First-principles data

cleavage of the Si–O bond by HF in water for the Si(OSiH3)(OH)2-OSiH3 cluster model of SiO2, 3 further explicit waters, etchant at 1 mol/L, associative path by DLPNO-CCSD(T)/CBS//B3LYP-D4 plus ωB97M-V/SMD solvation (remark: this method missed its lab check; the change with temperature is unreliable) → log10 of the Eyring rate per bond in s⁻¹ (80 °C, 1 mol/L of etchant) 1.2
splitting of Hf(OH)3-OHf(OH)3 (model cluster for HfO2) at its Hf–O bond by aqueous HF with two etchant molecules taking part, 3 further explicit waters, etchant at 1 mol/L, its parts already together, a path on which the metal first binds the new group by LC-ωPBE-D3(BJ)/SMD//B3LYP-D4 (remark: this method missed its lab check; the change with temperature is unreliable; the metal has fewer neighbors than in many solids, so may react far more easily than its film; the metal may hold too few waters; ωB97M-V's barriers on metals are below measured ones; forms with a further bridge, which can be much lower, were left out) → log10 of the Eyring rate per bond in s⁻¹ (80 °C, 1 mol/L of preassociated etchant) 3.8
reaction of the F⁻ anion with GeH(OH)2–SiH3 (model compound for SiGe) that cleaves the Ge–Si linkage in water, 3 further explicit waters, etchant at 1 mol/L, associative path by PBE0-D3(BJ)/SMD//B3LYP-D4 (remark: this method missed its lab check; the change with temperature is unreliable; ωB97M-V's barriers for Ge and SiGe are far above those from measured etch rates) → log10 of the Eyring rate per bond in s⁻¹ (80 °C, 1 mol/L of etchant) -7.8
Si–H bond scission by F⁻(aq) in the silicon model cluster Si(SiH3)(OH)2–H, 3 further explicit waters, etchant at 1 mol/L, associative path by LC-ωPBE-D3(BJ)/SMD//B3LYP-D4 (remark: this method missed its lab check; the change with temperature is unreliable) → log10 of the Eyring rate per bond in s⁻¹ (80 °C, 1 mol/L of etchant) -0.7
scission by aqueous HF2⁻ of the Zr–N bond in a Zr(OH)3-NH2 cluster modeling the oxidized surface of zirconium nitride, 3 further explicit waters, etchant at 1 mol/L, a path on which the metal first binds the new group by ωB97M-V/C-PCM//B3LYP-D4 (remark: this method missed its lab check; the change with temperature is unreliable; the metal has fewer neighbors than in many solids, so may react far more easily than its film; the metal may hold too few waters; ωB97M-V's barriers on metals are below measured ones) → log10 of the Eyring rate per bond in s⁻¹ (80 °C, 1 mol/L of etchant) 4.5
reaction of the F⁻ anion with SiF3–OSi(OH)3 (model compound for SiO2) that cleaves the Si–O linkage in water, 3 further explicit waters, etchant at 1 mol/L, associative path by LC-ωPBE-D3(BJ)/SMD//B3LYP-D4 (remark: this method missed its lab check; the change with temperature is unreliable) → log10 of the Eyring rate per bond in s⁻¹ (80 °C, 1 mol/L of etchant) 7.0
aqueous cleavage of the Ti-N bond of Ti(NH2)3-NHTi(NH2)3 (a cluster model of a nitrogen-rich nitride of Ti) by HF, 3 further explicit waters, etchant at 1 mol/L, a path on which the metal first binds the new group by ωB97M-V/C-PCM//B3LYP-D4 (remark: this method missed its lab check; the change with temperature is unreliable; the metal has fewer neighbors than in many solids, so may react far more easily than its film; the metal may hold too few waters; ωB97M-V's barriers on metals are below measured ones; forms with a further bridge, which can be much lower, were left out) → log10 of the Eyring rate per bond in s⁻¹ (80 °C, 1 mol/L of etchant) 8.5
aqueous-phase Si–O bond scission in the SiO2 cluster model Si(OSiH3)(OH)2-OSiH3 by HF in the presence of acetic acid, 3 further explicit waters, etchant at 1 mol/L, its parts already together, associative path by PBE0-D3(BJ)/SMD//B3LYP-D4 (remark: this method missed its lab check; the change with temperature is unreliable) → log10 of the Eyring rate per bond in s⁻¹ (80 °C, 1 mol/L of preassociated etchant) 2.6
splitting of the germanium–hydrogen bond of Ge(SiH3)F2–H (a cluster mimicking SiGe) by the HF2⁻ anion in water, 3 further explicit waters, etchant at 1 mol/L, associative path by r²SCAN-D4/SMD//B3LYP-D4 (remark: this method missed its lab check; the change with temperature is unreliable; ωB97M-V's barriers for Ge and SiGe are far above those from measured etch rates) → log10 of the Eyring rate per bond in s⁻¹ (80 °C, 1 mol/L of etchant) 0.7
aqueous Si-O scission with HF2⁻ as the etching species (Si(OSiH3)3-OH cluster for SiO2), 3 further explicit waters, etchant at 1 mol/L, associative path by PBE0-D3(BJ)/SMD//B3LYP-D4 (remark: this method missed its lab check; the change with temperature is unreliable) → log10 of the Eyring rate per bond in s⁻¹ (80 °C, 1 mol/L of etchant) 2.8
the aqueous oxidation of the Ga-As bond of Ga(OH)2(H2O)-AsH2 (a cluster model of GaAs) by H2O2, 4 further explicit waters, etchant at 1 mol/L, multistep oxidation by r²SCAN-D4/SMD//B3LYP-D4 (remark: this method missed its lab check; the change with temperature is unreliable; the metal has fewer neighbors than in many solids, so may react far more easily than its film; the metal may hold too few waters; ωB97M-V's barriers on metals are below measured ones) → log10 of the Eyring rate per bond in s⁻¹ (80 °C, 1 mol/L of etchant) 4.4
aqueous cleavage of the Si-O bond of Si(OH)2F-OSi(OH)3 (a cluster model of SiO2) by water (helped by NH4⁺), 3 further explicit waters, etchant at 1 mol/L, associative path by ωB97M-V/C-PCM//B3LYP-D4 (remark: this method missed its lab check; the change with temperature is unreliable) → log10 of the Eyring rate per bond in s⁻¹ (80 °C, 1 mol/L of etchant) 0.9
solution-phase oxidation by ClO⁻ of the Si–Si linkage in Si(OH)3–SiH3 (a cluster mimicking silicon, with water as solvent), 3 further explicit waters, etchant at 1 mol/L, one-step oxidation by DLPNO-CCSD(T)/CBS//B3LYP-D4 plus ωB97M-V/SMD solvation (remark: this method missed its lab check; the change with temperature is unreliable) → log10 of the Eyring rate per bond in s⁻¹ (80 °C, 1 mol/L of etchant) 5.3
HF2⁻-induced rupture of the Si–Cl bond of Si(OH)3-Cl in aqueous media, 3 further explicit waters, etchant at 1 mol/L, associative path by r²SCAN-D4/SMD//B3LYP-D4 (remark: this method missed its lab check; the change with temperature is unreliable) → log10 of the Eyring rate per bond in s⁻¹ (80 °C, 1 mol/L of etchant) 7.8
aqueous cleavage of the B-O bond of [B(OH)2F-OSiH3]⁻ (a cluster model of borosilicate glass) by water, 3 further explicit waters, in pure water, dissociative path by ωB97M-V/C-PCM//B3LYP-D4 (remark: this method missed its lab check; the change with temperature is unreliable) → log10 of the Eyring rate per bond in s⁻¹ (80 °C, in pure water) 3.5, log10 of the Eyring rate per bond in s⁻¹ (160 °C, in pure water) 3.8
the aqueous oxidation of the Si-Ge bond of Si(GeH3)2(OH)-GeH3 (a cluster model of SiGe) by peracetic acid, 3 further explicit waters, etchant at 1 mol/L, multistep oxidation by PBE0-D3(BJ)/SMD//B3LYP-D4 (remark: this method missed its lab check; the change with temperature is unreliable; ωB97M-V's barriers for Ge and SiGe are far above those from measured etch rates) → log10 of the Eyring rate per bond in s⁻¹ (80 °C, 1 mol/L of etchant) -0.5
aqueous Ge-O scission with HF2⁻ as the etching species (GeCl3-OGeH3 cluster for GeO2), 3 further explicit waters, etchant at 1 mol/L, associative path by ωB97M-V/C-PCM//B3LYP-D4 (remark: this method missed its lab check; the change with temperature is unreliable; rough, as its top isn't a saddle) → log10 of the Eyring rate per bond in s⁻¹ (80 °C, 1 mol/L of etchant) 4.0
Si-Si oxidation by H2O2(aq) at Si(OH)F-Si (edge of H-passivated Si10 cage, Si(100) cluster model), 3 further explicit waters, etchant at 1 mol/L, multistep oxidation by r²SCAN-D4/SMD//B3LYP-D4 (remark: this method missed its lab check; the change with temperature is unreliable) → log10 of the Eyring rate per bond in s⁻¹ (80 °C, 1 mol/L of etchant) 5.9
water attack on Si(OH)3-H with Si–H bond rupture in aqueous media, 3 further explicit waters, in pure water, associative path by LC-ωPBE-D3(BJ)/SMD//B3LYP-D4 (remark: this method missed its lab check; the change with temperature is unreliable) → log10 of the Eyring rate per bond in s⁻¹ (80 °C, in pure water) -4.2, log10 of the Eyring rate per bond in s⁻¹ (160 °C, in pure water) -2.6
the aqueous cleavage of the Zr-N bond of ZrF3-NHZr(OH)3 (a cluster model of the oxidised surface of a nitride of Zr) by F⁻, 3 further explicit waters, etchant at 1 mol/L, a path on which the metal first binds the new group by r²SCAN-D4/SMD//B3LYP-D4 (remark: this method missed its lab check; the change with temperature is unreliable; the metal has fewer neighbors than in many solids, so may react far more easily than its film; the metal may hold too few waters; ωB97M-V's barriers on metals are below measured ones; forms with a further bridge, which can be much lower, were left out) → log10 of the Eyring rate per bond in s⁻¹ (80 °C, 1 mol/L of etchant) 1.6
aqueous cleavage of the Si-Si bond of SiH3-SiH3 (a cluster model of silicon) by HF with acetic acid, 3 further explicit waters, etchant at 1 mol/L, its parts already together, direct path with no adduct by LC-ωPBE-D3(BJ)/SMD//B3LYP-D4 (remark: this method missed its lab check; the change with temperature is unreliable) → log10 of the Eyring rate per bond in s⁻¹ (80 °C, 1 mol/L of preassociated etchant) -5.8
scission by aqueous HF2⁻ of the Sn–N bond in a Sn(OH)3-NHSn(OH)3 cluster modeling the oxidized surface of tin nitride, 3 further explicit waters, etchant at 1 mol/L, a path on which the metal first binds the new group by PBE0-D3(BJ)/SMD//B3LYP-D4 (remark: this method missed its lab check; the change with temperature is unreliable; the metal has fewer neighbors than in many solids, so may react far more easily than its film; the metal may hold too few waters; ωB97M-V's barriers on metals are below measured ones; forms with a further bridge, which can be much lower, were left out) → log10 of the Eyring rate per bond in s⁻¹ (80 °C, 1 mol/L of etchant) 4.4
Ta-O scission by HOAc (aqueous, Ta2O5 modeled as the cluster TaO(OH)2-OTaO(OH)2), 3 further explicit waters, etchant at 1 mol/L, a path on which the metal first binds the new group by PBE0-D3(BJ)/SMD//B3LYP-D4 (remark: this method missed its lab check; the change with temperature is unreliable; the metal has fewer neighbors than in many solids, so may react far more easily than its film; the metal may hold too few waters; ωB97M-V's barriers on metals are below measured ones; forms with a further bridge, which can be much lower, were left out) → log10 of the Eyring rate per bond in s⁻¹ (80 °C, 1 mol/L of etchant) 2.1
oxidative attack of peracetic acid on the Si–Sn bond of Si(OH)3–SnH3 (a cluster mimicking SiGeSn) in aqueous medium, 3 further explicit waters, etchant at 1 mol/L, multistep oxidation by PBE0-D3(BJ)/SMD//B3LYP-D4 (remark: this method missed its lab check; the change with temperature is unreliable) → log10 of the Eyring rate per bond in s⁻¹ (80 °C, 1 mol/L of etchant) 1.3